Computed values

At the r²SCAN+rVV10 level, a surface O atom (bonded to H and 2 Zr; donating an H bond to Cl; 0.2 Å below the adsorbate-free surface's top heavy atom) beside the adsorbed product of the step O-H* + TaCl5 → O-TaCl4* + HCl on (1̄11)-oriented monoclinic ZrO₂ after surface hydroxylation (4.5 × 10¹⁴ OH/cm² in bridging sites) (coverage 0.75 per nm²) (remark: the product may have lower forms) shows a bond length O-H of 0.96 Å, a shortest bond length O-Zr of 2.17 Å, a longest bond length O-Zr of 2.42 Å and a hydrogen-bond length from H to its acceptor (donated to Cl) of 2.54 Å.
According to PBE0-D3(BJ)//ωB97X-D3(BJ), the gas-phase dissociative ionization e⁻ + Y(NMe2)2(OH) → Y(NMe2)(OH)⁺ + NMe2 + 2 e⁻ (remark: not checked against measurements) has a thermochemical threshold energy at 0 K of 8.69 eV.
According to rev-vdW-DF2, an ordered monolayer of the phosphonic acid C8H19O3P (R-PO(OH)2 → RPO3H* + ½ H2, R = octyl) on bare Ni(111) (3.21 molecules per nm², 1 per cell) (remark: not checked against measurements; uncertain by about 0.2 μB) has a change in the ferromagnetic slab's spin moment on coating of 0.1 μB per molecule.
At the harmonic transition-state theory on optB88-vdW//rev-vdW-DF2 level, the reaction Hf(MeCp)2* → Hf(cyclo[C(CH2)CHCHCHCH])(MeCp)* + H* on Hf/N-terminated HfN(100) (remark: the same calculation in rev-vdW-DF2 missed its lab check on barriers; an adsorbate's ring lies on the surface, and has nearly left its metal; the barrier may be too low, as DFT didn't follow the whole path) shows a log10 of the backward rate constant in s⁻¹ (300 °C, per site at unit coverages) of -2.2.
At the HSE06 level, As on Ge's site next to F on O's site in rutile GeO2 (P42/mnm) (charge +1, spin 1/2, about Cs symmetry, nucleus: O with 3 Ge at 1.87 to 1.91 Å, 4.33 Å from the atom with the most spin, mean of 2 alike) (remark: this charge is never the stable one) shows an isotropic ¹⁷O hyperfine coupling a of -14.2 MHz, an axial ¹⁷O hyperfine coupling b (A∥ = a + 2b) of -1.77 MHz, a quadrupole coupling eQVzz/h of ¹⁷O of 8.09 MHz, a field-gradient asymmetry η of 0.06, a net spin on the atom (in its Voronoi cell) of 0.011 electrons and a net s spin on the atom (in its PAW sphere) of 0.002 electrons.
At the HISS level, the point defect Mo_Ga in 3C-GaP (net spin 2 μB at charge +1 and 1 μB at charge 0) (remark: this method missed its lab check) shows a transition level above valence band (+1/0) of 1.09 eV and a transition level below conduction band (+1/0) of 1.45 eV.
At the r²SCAN molecular dynamics level, a recoiling N atom in gallium nitride GaN (No. 186) (wurtzite structure, bonded to 4 Ga, 192-atom cell at 0 K, kicked about 3° off the line of one of its bonds, away from that neighbour, 68° from pointing at a bonded neighbour, 107° from the c axis, on a line that passes 1.4 Å from the N atom 4.3 Å ahead, one trajectory after a recoil of 17.2 eV) shows a distance of the struck atom from its site (at 26.07 fs) of 2.88 Å, a distance of the struck atom from its site (at 39.26 fs) of 3.62 Å, a distance of the struck atom from its site (at 58.87 fs) of 4.43 Å, a distance of the struck atom from its site (at 86.38 fs) of 4.64 Å, a distance of the struck atom from its site (at 132.28 fs) of 4.71 Å and a distance of the struck atom from its site (at 196.45 fs) of 4.51 Å.
According to r²SCAN with a full core hole, an O atom (of a hydroxyl; neighbours Ga at 1.89 Å (which has 4 O), Ga at 1.89 Å (4 O); H at 1.048 Å; 1.05 Å from the defect) at interstitial H (charge +1; as a hydroxyl; nearest metals Ga at 2.2 Å, Ga at 2.3 Å, Ga at 2.6 Å, Ga at 2.8 Å and Ga at 3.4 Å) in amorphous GaZnO_x (Ga/Zn = 2/1) (1 eV broadening, energy scale calibrated to ZnO's measured peak) (remark: such values missed their lab check; a learned potential made the glass) has an onset of the O K-edge absorption (where the cross-section reaches 0.25 Mb) of 533.79 eV, a centroid of the O K-edge absorption (over 528 to 548 eV) of 539.72 eV, a peak energy of the O K-edge absorption (1st of 2 peaks) of 538.4 eV and a peak energy of the O K-edge absorption (2nd of 2 peaks) of 540.0 eV.
At the PBEsol level, the band of the Si-N stretch of NH bonded to Hf and Si (mixed with the twist of NH2 bonded to Hf and Si; one mode per cell) at the reacting site after the step N-H* + N-Hf(NH2)3* → (N)2Hf(NH2)2* + NH3 (earlier: HfCl4 binds at N-H and loses Cl as HCl, then NH3 replaces the grafted group's Cl with NH2, releasing HCl (three times)) on β-Si₃N₄(0001) with 6.0 NH₂/nm² and 6.0 NH/nm² (1.5 nm² cell) (remark: the product may have lower forms) shows a mean length of the stretching bonds of 1.734 Å.
According to HSE06-D3(BJ)//r²SCAN+rVV10, a neutral In atom on Ga's site in bare (110) face of GaAs with +3.0% strain parallel to the surface (1.44 nm² cell) (remark: r2SCAN+rVV10 missed its lab check) has a segregation energy from the sixth atomic layer to the top atomic layer (negative if favourable) of -0.12 eV, a segregation energy from the sixth atomic layer to the second atomic layer (negative if favourable) of -0.03 eV, a segregation energy from the sixth atomic layer to the third atomic layer (negative if favourable) of -0.02 eV and a segregation energy from the sixth atomic layer to the fourth atomic layer (negative if favourable) of 0.01 eV.
According to r²SCAN + transition-state theory with a kT/h prefactor, a Si dangling bond (backed by three O) near the interface of SiO2 on Si0.75Ge0.25(110) strained to Si (4.3 Å into the amorphous SiO2 from interface 2, total charge 0, reaction: Si-H + HCl → Si-Cl + H2) (remark: one path at one site in one model; not checked against measurements) has a log10 of the zero-point-corrected reverse rate per second (at 125 °C) of -19.1 and a log10 of the zero-point-corrected reverse rate per second (at 400 °C) of -5.8.
According to r²SCAN molecular dynamics, one impact of a neutral 25 eV Ar atom on monolayer of WSe2 (incident along the normal, aimed at a point 0.1 Å from the middle of the widest gap between the top atoms, on a line that passes 1.81 Å from Se at the top and 1.94 Å from Se at the top, slab at 0 K, depths below the host's highest atom, negative above it) (remark: one trajectory, not a mean) has a kinetic energy of the projectile (at 1.2 fs) of 25.02 eV, a kinetic energy of the projectile (at 7.1 fs) of 24.90 eV, a kinetic energy of the projectile (at 13.1 fs) of 24.08 eV, a kinetic energy of the projectile (at 19.2 fs) of 20.97 eV, a kinetic energy of the projectile (at 26.1 fs) of 13.75 eV and a kinetic energy of the projectile (at 27.7 fs) of 11.93 eV.
At the HSE06 on r²SCAN geometries level, InGaZnO₄ (R3m) containing 3.1×10²¹ cm⁻³ of Sb_Ga defects (25% of Ga sites) (crystal with Ga and Zn in separate layers, periodic array of neutral dopants, at the undoped r2SCAN lattice, site symmetry m, no spin-orbit coupling) (remark: not checked against measurements) shows a computed band gap of the undoped host of 2.996 eV.
At the r²SCAN + T-matrix and Boltzmann transport level, the point defect Sc_Al in corundum (Al₂O₃) (charge -1, 1 unpaired electron, no free-carrier scattering, 1e20 defects/cm³, averaged over directions) (remark: this method missed its lab check on dopants that give free carriers; the defect's scattering is probably a little low; leaves out scattering by the defect's spin or reorientation) shows a lattice thermal conductivity at 300 K (with only the defect's force-constant change) of 35.2 W/(m K).
At the HSE06 level, the (Al_Ge + S_Ge) complex in Ge-I (in its lowest form at each charge) shows a transition level above valence band (+1/0) of 0.47 eV, a pressure coefficient of the transition level's height above the valence band (+1/0) of 17 meV/GPa and a pressure coefficient of the transition level's depth below the conduction band (+1/0) of 34 meV/GPa.
At the rev-vdW-DF2 level, PH₃ on the bare niobium (110) surface (coverage 0.81 per nm², intact) (remark: the same calculation in r2SCAN+rVV10 missed its lab check; partly dissociated, with a bond stretched by over 18%; at best metastable, as a reacted form is lower in r2SCAN+rVV10) shows an adsorption energy (negative if bound) of -1.77 eV.
At the HSE06 (partly with r²SCAN force constants) + T-matrix and Boltzmann transport level, As on Hf's site in monoclinic HfO2 (P21/c) (charge +1, no free-carrier scattering, averaged over directions) (remark: the same calculation in r2SCAN missed its lab check on dopants that give free carriers; the defect's scattering is probably a little low; the host's anharmonic force constants fit less well than usual) shows a lattice thermal conductivity at 300 K (1e17 defects/cm³) of 13.1 W/(m K), a lattice thermal conductivity at 300 K (1e18 defects/cm³) of 13.0 W/(m K), a lattice thermal conductivity at 300 K (1e19 defects/cm³) of 12.8 W/(m K), a lattice thermal conductivity at 300 K (1e20 defects/cm³) of 11.0 W/(m K) and a lattice thermal conductivity at 300 K (1e21 defects/cm³) of 6.43 W/(m K).
According to r²SCAN+rVV10//rev-vdW-DF2, the reaction Ru(acac)2(CO)2(g) + 4 Al(CH3)2Cl(g) + 2 H2(g) → RuAl2(s) + 2 Al(CH3)Cl2(g) + CH3CCC(CH3)O(g) + CH3CHO(g) + CH3CCH(g) + 2 CO(g) + 6 CH3(g) + 2 H2O(g) (acac: acetylacetonate) (remark: this method missed its lab check, putting depositions too far uphill) has an electronic reaction energy of 14.23 eV, a reaction free energy with each gas at 1 bar (200 °C) of 7.72 eV, a reaction free energy with each gas at 1 bar (300 °C) of 6.48 eV and a reaction free energy with each gas at 1 bar (400 °C) of 5.27 eV.
At the HSE06 level, Er on Al's site in InAl3As4 (P-43m) (an ordered alloy) shows a distance from the Er atom to its nearest neighbour, As (charge 0) of 2.73 Å and a displacement of the Er atom from the lattice site (charge 0) of 0.03 Å.
At the r²SCAN ΔSCF level, the metal atom (of those within 4 Å) whose 1s level changes most at an O vacancy (charge +2) in a-InGaZnO (In:Ga:Zn = 5:1:3) (remark: not checked against measurements; a learned potential made the glass; most sites include a lasting rearrangement of the glass) shows a scatter (1σ) of the core-level Zn 2p binding-energy shift (over 13 sites where that is Zn) of 0.54 eV.
At the r²SCAN+rVV10//rev-vdW-DF2 level, CH₃ on dmap-precovered Al/Ni-terminated NiAl(110) (2.4 dmap/nm²) (1.64 nm² cell, dmap: 1-dimethylamino-2-propoxide) (remark: the same calculation in rev-vdW-DF2 missed its lab check on clean surfaces; the layer rearranges into a lower form than its reference) shows an adsorption energy (negative if bound) of -1.58 eV.
According to LAK on r²SCAN geometries, an O atom (bonded to 3 Ga; 1.75 Å from the defect) at interstitial H (charge +1; as a hydroxyl; nearest metals Ga at 2.4 Å, In at 2.6 Å, Ga at 2.7 Å, Ga at 3.1 Å and Ga at 3.2 Å) in a-InGaZnO (In:Ga:Zn = 3:2:1) (remark: such values missed their lab check; a learned potential made the glass; includes a lasting rearrangement of the glass) has a quadrupole coupling C_Q of ¹⁷O of 3.86 MHz.
According to HSE06, Zn on Hf's site near the interface of amorphous HfO2 on amorphous InGa3Zn2O8 (1.3 Å into the amorphous HfO2 from interface 2, at a site bonded to 6 O) (remark: one site in one model) has a net spin moment (charge state -1) of 1 μB, a length of the Zn atom's shortest bond, to O (charge state -1) of 1.990 Å, an intrinsic atomic orbital (IAO) charge of the Zn atom (charge state -1) of 1.53 e and a largest Hirshfeld spin of one atom, on O (charge state -1) of 0.70 μB.
According to r2SCAN, a •N≡Si2Ga dangling bond with an added H, near the interface of Si₃N₄ on polar-face GaN (1.1 Å into the amorphous Si3N4 from interface 1, the Ga face, (0001), of GaN against Si3N4) (remark: one site in one model; a lower structure may be missing; a form with H as a separate proton is probably lower; not checked against measurements) has a binding energy (positive if bound) relative to a free H atom (charge 0 before and after) of 4.03 eV and a binding energy (positive if bound) relative to a free H atom (Fermi level at the VBM of GaN) of 3.53 eV.